First-principles data

Within r²SCAN, 2H-silicon carbide is found to have an elastic constant C44 of 165.7 GPa, a Poisson's ratio (Hill average) of 0.157, a longitudinal speed of sound in a polycrystal of 12.42 km/s, a transverse speed of sound in a polycrystal of 7.924 km/s and an elastic Debye temperature of 1191 K. Experimentally, SiC (3C, F-43m) has a Debye temperature of 1200 K. Experimentally, SiC (phase not stated) has a Poisson's ratio of 0.17 (dense ceramic), a longitudinal speed of sound of 12000 m/s (ceramic, sintered) and a transverse speed of sound of 7600 m/s, or 7.6 km/s (ceramic, 1.8% porosity). Within MACE-MPA-0 (machine-learned potential), rhombohedral As1 Hg1 P1 in R3m is found to have an elastic constant C44 of 3.66 GPa and a Poisson's ratio (Hill average) of 0.295. Within PET-OMat-S (machine-learned potential), tetragonal Nb1 O4 W1 in I4<sub>1</sub>md (remark: doubtful: it relaxed to a cell whose proportions differ from the given one's by over 8%) is found to have an elastic constant C44 of 65.13 GPa, a Poisson's ratio (Hill average) of 0.335, a longitudinal speed of sound in a polycrystal of 6.132 km/s, a transverse speed of sound in a polycrystal of 3.052 km/s and an elastic Debye temperature of 437.4 K. Within PET-OMat-S (machine-learned potential), tetragonal Bi1 Ca1 Mg1 in I4/mmm is found to have an elastic constant C44 of 16.98 GPa, a Poisson's ratio (Hill average) of 0.248, a longitudinal speed of sound in a polycrystal of 3.515 km/s, a transverse speed of sound in a polycrystal of 2.034 km/s and an elastic Debye temperature of 219.4 K. tetragonal Co1 Fe4 Ni1 Pt2 in P4mm was studied in MACE-MPA-0 (machine-learned potential), where its elastic constant C44 equals 111.1 GPa, its Poisson's ratio (Hill average) equals 0.325, its longitudinal speed of sound in a polycrystal equals 5.035 km/s, its transverse speed of sound in a polycrystal equals 2.562 km/s and its elastic Debye temperature equals 364.3 K. Within PET-MAD-S 1.6 (machine-learned potential), tetragonal Ge1 Li2 Ra1 Se4 in I-42m is found to have an elastic constant C44 of 17.08 GPa, a Poisson's ratio (Hill average) of 0.328, a longitudinal speed of sound in a polycrystal of 3.569 km/s, a transverse speed of sound in a polycrystal of 1.804 km/s and an elastic Debye temperature of 199.7 K. Within PET-OMat-S (machine-learned potential), trigonal Cl6 Cr1 Cs1 V1 in P312 is found to have an elastic constant C44 of 5.36 GPa, a Poisson's ratio (Hill average) of 0.310, a longitudinal speed of sound in a polycrystal of 3.307 km/s, a transverse speed of sound in a polycrystal of 1.734 km/s and an elastic Debye temperature of 184.6 K. Within PET-MAD-S 1.6 (machine-learned potential), tetragonal Ag1 Cu2 Mg1 in I4/mmm is found to have an elastic constant C44 of 71.33 GPa, a Poisson's ratio (Hill average) of 0.292, a longitudinal speed of sound in a polycrystal of 4.499 km/s, a transverse speed of sound in a polycrystal of 2.438 km/s and an elastic Debye temperature of 332.4 K. Within EAM (force field), rhombohedral Pt5 W1 in R32 is found to have an elastic constant C44 of 27.94 GPa, a Poisson's ratio (Hill average) of 0.411, a longitudinal speed of sound in a polycrystal of 3.745 km/s, a transverse speed of sound in a polycrystal of 1.458 km/s and an elastic Debye temperature of 196.6 K. SrMg2PtGa in I4mm was studied in SevenNet-0 (machine-learned potential), where its elastic constant C44 equals 11.12 GPa, its Poisson's ratio (Hill average) equals 0.369, its longitudinal speed of sound in a polycrystal equals 3.135 km/s, its transverse speed of sound in a polycrystal equals 1.430 km/s and its elastic Debye temperature equals 167.1 K. hexagonal Al3 Nb2 Zn1 in P6<sub>3</sub>/mmc was studied in PET-MAD-S 1.6 (machine-learned potential), where its elastic constant C44 equals 92.51 GPa, its Poisson's ratio (Hill average) equals 0.215, its longitudinal speed of sound in a polycrystal equals 6.756 km/s, its transverse speed of sound in a polycrystal equals 4.072 km/s and its elastic Debye temperature equals 538.7 K. hexagonal Cu2 In3 Mg3 Rh1 in P-62m was studied in MACE-MPA-0 (machine-learned potential), where its elastic constant C44 equals 19.93 GPa, its Poisson's ratio (Hill average) equals 0.324, its longitudinal speed of sound in a polycrystal equals 3.804 km/s, its transverse speed of sound in a polycrystal equals 1.939 km/s and its elastic Debye temperature equals 244.2 K. tetragonal Hf4 Pd1 Pt1 in P4/mmm was studied in PET-OMat-S (machine-learned potential), where its elastic constant C44 equals 63.40 GPa and its Poisson's ratio (Hill average) equals 0.347. tetragonal Ag1 Al1 Zr2 in I4/mmm was studied in EAM (force field), where its elastic constant C44 equals 39.11 GPa, its Poisson's ratio (Hill average) equals 0.401, its longitudinal speed of sound in a polycrystal equals 4.473 km/s, its transverse speed of sound in a polycrystal equals 1.820 km/s and its elastic Debye temperature equals 223.9 K. Within r²SCAN, tetragonal Li2 Rb2 Se1 Te1 in P4mm is found to have an elastic constant C44 of 8.21 GPa, a Poisson's ratio (Hill average) of 0.268, a longitudinal speed of sound in a polycrystal of 3.197 km/s, a transverse speed of sound in a polycrystal of 1.800 km/s and an elastic Debye temperature of 192.8 K. Within SevenNet-0 (machine-learned potential), CsCuF3 in P4/mbm is found to have an elastic constant C44 of 17.83 GPa, a Poisson's ratio (Hill average) of 0.285, a longitudinal speed of sound in a polycrystal of 2.859 km/s, a transverse speed of sound in a polycrystal of 1.567 km/s and an elastic Debye temperature of 200.4 K. Within PET-OMAD-S (machine-learned potential), Y2Pt3Al in P63/mmc is found to have an elastic constant C44 of 40.10 GPa and a Poisson's ratio (Hill average) of 0.311. Ta2MoPd in P4/mmm was studied in EAM (force field), where its elastic constant C44 equals 93.81 GPa, its Poisson's ratio (Hill average) equals 0.363, its longitudinal speed of sound in a polycrystal equals 4.678 km/s, its transverse speed of sound in a polycrystal equals 2.167 km/s and its elastic Debye temperature equals 281.9 K. RhNiCu2 in I-4m2 was studied in PET-OMat-S (machine-learned potential), where its elastic constant C44 equals 96.33 GPa, its Poisson's ratio (Hill average) equals 0.343, its longitudinal speed of sound in a polycrystal equals 5.172 km/s, its transverse speed of sound in a polycrystal equals 2.531 km/s and its elastic Debye temperature equals 367.5 K. Within r2SCAN+D3(BJ), W2S3Te in R3m is found to have an elastic constant C44 of 15.02 GPa and a Poisson's ratio (Hill average) of 0.222. Within EAM (force field), tetragonal Ag1 Co2 Ni1 in P4mm is found to have an elastic constant C44 of 71.42 GPa, a Poisson's ratio (Hill average) of 0.349, a longitudinal speed of sound in a polycrystal of 4.659 km/s, a transverse speed of sound in a polycrystal of 2.245 km/s and an elastic Debye temperature of 320.8 K. tetragonal Ge2 La1 Ni1 Zn1 in I-4m2 was studied in PET-OMat-S (machine-learned potential), where its elastic constant C44 equals 32.08 GPa, its Poisson's ratio (Hill average) equals 0.309, its longitudinal speed of sound in a polycrystal equals 4.443 km/s, its transverse speed of sound in a polycrystal equals 2.337 km/s and its elastic Debye temperature equals 294.4 K. ZrCoSi in P4/nmm was studied in MACE-MPA-0 (machine-learned potential), where its elastic constant C44 equals 91.87 GPa, its Poisson's ratio (Hill average) equals 0.258, its longitudinal speed of sound in a polycrystal equals 6.826 km/s, its transverse speed of sound in a polycrystal equals 3.898 km/s and its elastic Debye temperature equals 522.1 K. Within MACE-MPA-0 (machine-learned potential), ScZrBi in P4/nmm is found to have an elastic constant C44 of 19.25 GPa and a Poisson's ratio (Hill average) of 0.350.